Calculated properties

At the r2SCAN meta-GGA level, Ca₃Ga₂Ge₃O₁₂ (CGGG) (space group #230) shows a Ge 4p PDOS per atom integrated over occupied states of 1.0, a normalized first moment of the occupied Ge 4p projected density of states about the VBM of -3.54 eV, an O 2p PDOS per atom integrated over occupied states of 5.1 and a normalized first moment of the occupied O 2p projected density of states about the VBM of -1.84 eV.